First-principles data

With DFT-r2SCAN, we obtain for CaCuPuS3 (space group Cmcm) a calculated band gap with spin-orbit coupling of 0.54 eV.